Task: estimate the LDA result for Nb3TaO8 (C222).
Answer: mean density of states in a window of roughly ±0.4 eV centred on EF 0.215 states/eV per atom